- tetragonal PdCrTaO<sub>6</sub> (P4<sub>2</sub>nm, #102): r²SCAN+U energy separation to the next valence band of the same spin 0.00 eV
- rhombohedral Mg<sub>4</sub>Pt<sub>5</sub>Sn<sub>6</sub> (R3m, #160): DFT-r2SCAN spectral width of the hyperbolic regime 0.00 eV, mean imaginary part of the interband dielectric function from 800 to 2500 nm 31
- monoclinic PuSnCl<sub>5</sub> (P2<sub>1</sub>/m, #11): DFT-HSE06 calculated minimum direct energy gap 3.21 eV
- AgCoF3 (R-3c): r²SCAN+U maximum spin moment within an atomic sphere 2.64 Bohr magnetons, average spin splitting in the highest 1 eV of occupied states 0.009 eV, average spin splitting in the lowest 1 eV of unoccupied states 0.002 eV, relative energy of the lowest-lying non-altermagnetic spin structure (lowest altermagnet taken as zero) 11 meV per magnetic atom
- rhombohedral Y<sub>3</sub>Ni<sub>8</sub>Pt (R3m, #160): DFT-r2SCAN average Y Bader charge 1.58 e, average Ni Bader charge -0.47 e, average Pt Bader charge -1.02 e
- monoclinic Mn<sub>2</sub>Pd<sub>6</sub>Sb (C2/m, #12): DFT-r2SCAN abs(C<sub>Q</sub>) for Sb 56.0 MHz, highest NQR transition frequency for Sb 15.1 MHz
- tetragonal KNa<sub>2</sub>AsO<sub>4</sub> (I-42m, #121): DFT-r2SCAN conduction-band effective mass 0.47 m_0
- tetragonal LaY<sub>2</sub>Au<sub>3</sub> (P4/mmm, #123): DFT-r2SCAN number of electrons in occupied 5d states per La atom 2.3, occupied La 5d band centre relative to E<sub>F</sub> -2.21 eV, number of electrons in occupied 4f states per La atom 0.2, occupied La 4f band centre relative to E<sub>F</sub> -1.91 eV, number of electrons in occupied 4d states per Y atom 2.1, occupied Y 4d band centre relative to E<sub>F</sub> -2.68 eV
- Ca4Mg4O(PO4)4F3 (C2): DFT-r2SCAN volumetric mass density 3.21 g/cc
- orthorhombic SrLaO<sub>2</sub>Br (Cmcm, #63): r²SCAN shifted to the HSE06 gap real part of the refractive index for E ∥ a at 589 nm 1.94, index of refraction along b at a wavelength of 589 nm 1.87, refractive index n<sub>c</sub> at 589 nm 1.96
- hexagonal CaRh<sub>3</sub>GaSi (P-6m2, #187): DFT-r2SCAN calcium electric field gradient (V<sub>zz</sub>) 1.54 ×10²¹ V/m², η<sub>Q</sub>(Ca) 0.00, abs(C<sub>Q</sub>) for Ca 1.52 MHz, highest NQR transition frequency for Ca 0.326 MHz, rhodium electric field gradient (V<sub>zz</sub>) 8.48 ×10²¹ V/m², η<sub>Q</sub>(Rh) 0.34
- monoclinic La<sub>3</sub>Cu<sub>3</sub>Si (C2/m, #12): DFT-r2SCAN lanthanum 5d density of states at the Fermi energy per eV per lanthanum atom 0.96, lanthanum 4f density of states at the Fermi energy per eV per lanthanum atom 0.091, copper 3d density of states at the Fermi energy per eV per copper atom 0.078, silicon 3p density of states at the Fermi energy per eV per silicon atom 0.34
- Mg2RhPd (P4/mmm): DFT-r2SCAN spectral width of the hyperbolic regime 0.00 eV, mean imaginary part of the interband dielectric function from 800 to 2500 nm 26
- monoclinic Ca<sub>7</sub>Si<sub>3</sub>N<sub>2</sub> (P2/m, #10): DFT-r2SCAN nitrogen electric field gradient (V<sub>zz</sub>) 0.61 ×10²¹ V/m², η<sub>Q</sub>(N) 0.56, abs(C<sub>Q</sub>) for N 0.300 MHz, highest NQR transition frequency for N 0.267 MHz
- monoclinic Pd<sub>3</sub>Pt<sub>2</sub>Cu<sub>4</sub> (C2/m, #12): DFT-r2SCAN density of states at the Fermi level 0.61 per eV per atom
- orthorhombic Cs<sub>2</sub>TiO(P<sub>2</sub>O<sub>7</sub>) (Pnma, #62): r²SCAN shifted to the HSE06 gap long-wavelength index of refraction 1.61, high-frequency relative permittivity 2.59, index of refraction n for 589 nm light 1.63, double refraction at long wavelengths 0.073, optical birefringence at 589 nm 0.077, Abbe no. 55